| formula | symmetry | case | method | remark | result |
|---|---|---|---|---|---|
| Ca1 Li1 N1 | Pnma | - | AMSET without the carriers' screening of phonons (r2SCAN's bands fitted to HSE06's, with spin-orbit coupling) | - | polar optical phonon (POP) fraction of intrinsic hole scattering at 900 K 88 %; AMSET peak σS² along the most favorable axis divided by σS² along the least favorable axis at equal p-type doping and 900 K 2.2; AMSET best-axis power factor S²σ at optimal hole doping at 900 K 4.2 μW/(cm K²); p-type conductivity at p = 10¹⁹ cm⁻³ and 900 K (AMSET) 1 S/cm; hole mobility at p = 10¹⁹ cm⁻³ and 900 K (AMSET) 0.0 cm² V⁻¹ s⁻¹ |
| Al2 Co1(331) surface | Fd-3m | NM calculation | r²SCAN | - | surface energy σ 1.98 J m-2 |
| Co5 Fe2 Si1 | Pbam | - | Meep, on r2SCAN | - | 248 nm extinction ratio as a wire-grid polarizer 20.4 dB; optical transmission through the wire-grid polarizer (WGP) at 248 nm 44 % |
| Sb16 Te3 | R-3m | - | r2SCAN+rVV10 | - | volume 31.1 Å3/atom |
| Ni12 P7 Y2 | P-6 | - | r2SCAN+rVV10, for the best-conducting or the mean polarisation | above a zero of ε1 at 1.73 eV that is too damped to count | lowest plasmon energy (best-conducting or mean polarization) 20.02 eV |
| Ca2SeBr2 | P-3m1 | - | HSE06+D3 | - | magnetic moment per atom 0.00 μ_B/atom |
| thortveitite (scandium disilicate) | - | - | a photodiode's simulation (drift-diffusion, with HSE06's gap and AMSET on r2SCAN's bands) | - | η × f_3dB 0.00 GHz; quantum efficiency at a wavelength of 193 nm 0.00 % |
| Mo1 O3 Y1 | Pnma | - | r2SCAN+U+rVV10 | - | magnetic moment per atom 0.00 μ_B/atom |